atomic H adsorbed on GaN(10-10), with one F on each top Ga and one H on each top N, coverage 1.01 per nm² by rev-vdW-DF2//r²SCAN+rVV10 (remark: not checked against measurements; a self-trapped state could be lower; the gap nearly closes, so it's sensitive to the cell and method) → adsorption energy (negative if bound) -0.91 eV, adsorption energy per half H$_{2}$ molecule consumed, free H$_{2}$ as reference 1.52 eV
H-terminated Ge(100)-(2×1), one H per surface dimer atom, reaction GeH4 → GeH3* + H*, 1.28 nm² cell by HSE06-D3(BJ)//r²SCAN+rVV10 with a ωB97M-V cluster correction (remark: r2SCAN+rVV10 missed its lab check on barriers) → transition-state level, with the zero of energy at the separated reactants 1.78 eV
Al(CH3CH(CH2)CH3)(EtCp) adsorbed on Al/Ni-terminated NiAl(110) by optB88-vdW//rev-vdW-DF2 (remark: the same calculation in rev-vdW-DF2 missed its lab check) → ΔE$_{f}$ (vs. Al(s), CH$_{4}$(g), H$_{2}$(g)) 7.70 eV
amorphous InGaZnO4, O atom (bonded to 3 In and 1 Zn; 2.54 Å from the defect) at an O vacancy holding two H (charge +2; as one H on metal and a hydroxyl; the missing O was bonded to 2 In, 1 Ga and 1 Zn; nearest metals Ga at 2.0 Å, In at 2.2 Å, Zn at 2.5 Å, In at 2.5 Å and Zn at 3.2 Å) by LAK on r²SCAN geometries (remark: such values missed their lab check; a learned potential made the glass) → C_Q(¹⁷O) -1.94 MHz
a single Cu adatom on monolayer MoS2 under 1.5% of biaxial tension by r²SCAN+rVV10 → nearest-neighbor S distance at the lowest-energy site 2.22 Å, perpendicular height over the clean surface's highest atom, in the most favorable site 1.18 Å, Bader partial charge at the energetically preferred site 0.49 e, adatom local spin magnetic moment, magnitude, by Hirshfeld analysis at the energetically most favorable site 0.19 Bohr magnetons
Sc in place of Ga paired with O in place of N at the 180° domain wall on (10-10) in wurtzite GaN, the zigzag inversion boundary IDB*, charge +1, defect at (0.333, 0.667, 0) and (0.333, 0.667, -0.5) of the non-polar parent's cell, one defect per 99 Å² of wall, wall moving held flat by HSE06 on r²SCAN+rVV10 geometries (remark: not checked against measurements) → pristine-wall migration barrier for the same area of wall 3.425 eV
(001) SnF$_{4}$ surface, reaction Sn* + 4 F* + 2 pyridine(g) → Sn vacancy + SnF4(py)2(g) (py = pyridine) at a top Sn atom (originally bonded to 6 F), 1.65 nm² cell by r²SCAN+rVV10 (remark: not checked against measurements) → overall reaction energy per atom removed 1.79 eV
gas-phase reaction SiH2(NHtBu)2 → SiH(NHtBu)2 + H by CCSD(T)//PBE0-D3(BJ) → reaction enthalpy for bond cleavage at 298 K 393.1 kJ mol⁻¹
the gas-phase dissociative electron attachment e⁻ + OsOCl3 → OsCl3⁻ + O by r²SCAN-D4//ωB97X-D3(BJ) (remark: not checked against measurements) → reaction threshold energy from thermochemistry at 0 K 2.75 eV
6-atom Rh cluster on α-cristobalite SiO$_{2}$(101) with 4.9 Cl per 100 Å², lowest form found, unreacted with the surface by DFT-PBEsol (remark: the same calculation in r2SCAN+rVV10 missed its lab check; may include a change of the surface itself; an atom lies within the surface; rests on an intact structure that is metastable against reacting with the surface) → cluster binding energy per atom vs. separated adatoms on the surface (positive = bound) 1.75 eV, E_(N−1) + E$_{1}$ − E$_{N}$ (adsorbed clusters and isolated adatom) 2.49 eV, formation energy per atom relative to the bulk metal 2.66 eV, cohesive energy per atom of the adsorbed cluster, including its bonding to the surface, vs. free atoms (positive = bound) 4.01 eV, reaction energy for dissociation into adsorbed fragments of 4 and 2 atoms 4.24 eV, reaction energy for dissociation into adsorbed fragments of 3 and 3 atoms 6.20 eV
clean GaAs(110), surface Ga atom (bonded to 3 As, and to C of the adsorbate; 0.1 Å below the adsorbate-free surface's top heavy atom) beside reacted ZnEt2 (split into C2H5Zn (on As) and C2H5 (on Ga)), coverage 0.74 per nm² by r²SCAN ΔSCF on r²SCAN+rVV10 geometries (remark: its lab check passed, but had no case like this; other products may be lower) → Ga 2p3/2 BE shift from the substrate signal -0.36 eV, Ga 2p3/2 XPS shift due to initial-state effects, measured from the substrate's own peak -0.63 eV, final-state (screening) contribution to the Ga 2p3/2 binding energy shift from the substrate line 0.27 eV
non-crystalline Ta$_{3}$N$_{5}$, reaction Ta-N + HF → Ta-F + H-N of one molecule with one Ta-N bond, at one 2.11 Å bond picked for a low transition state, with the attacked Ta bonded to 7 N, and the leaving N to 3 Ta at angles of 91° and 138° to the bond by r²SCAN+rVV10 (remark: this method missed its lab check on reaction energies; a learned potential made the glass; other bonds change too; the search is unsure in glasses with a metal; the molecule splits at another bond first; the attacked bond doesn't fully break) → net reaction energy E$_{rxn}$ (reference: molecule in vacuum and empty glass matrix, negative values favorable) -0.93 eV
N_Si defect 3.4 Å beneath the Si/Ti-terminated (210) surface of TiSi, axes b < c < a, N relaxes off the site by r²SCAN+rVV10 on rescaled rev-vdW-DF2 geometries (remark: the same calculation in rev-vdW-DF2 missed its lab check on pure metals) → substitutional impurity formation energy (μ_N set by gaseous NH$_{3}$ minus 3/2 H$_{2}$, μ_Si by bulk solid Si) 1.16 eV, segregation energy relative to the equivalent site 5.0 Å below the surface (negative if this site is favored) -0.38 eV
MoBr$_{4}$ on Zn-precovered Mo(110) (14.3 Zn/nm²), 1.12 nm² cell by rev-vdW-DF2 → net atoms-in-molecules (AIM) charge of the adsorbate -1.06 e, adsorption-induced work function shift Δφ 0.33 eV, highest harmonic vibrational frequency of the adsorbate 212 cm-1
monoclinic HfO2 (P21/c), W on Hf's site, in its lowest form at each charge by DFT (r2SCAN) (remark: not checked against measurements) → double donor level (+2/+1) above E$_{v}$ 2.22 eV, linear pressure coefficient of ε(+2/+1) − E$_{VBM}$ 7 meV/GPa, d[E$_{C}$ − ε(+2/+1)]/dP -1 meV/GPa
amorphous In-Ga-Zn oxide (In:Ga:Zn = 4:2:3), O atom (bonded to 2 In and 1 Ga; 3.45 Å from the defect) at interstitial H (charge -1; as a hydroxyl; nearest metals Zn at 2.5 Å, In at 2.7 Å, In at 2.7 Å, In at 2.9 Å and Ga at 3.1 Å) by HSE06 on r²SCAN geometries (remark: such values missed their lab check; a learned potential made the glass; it may ionize in a larger cell; metals trap two of the electrons, and in HSE06 such forms are almost never as stable as charge +1) → C_Q(¹⁷O) 5.18 MHz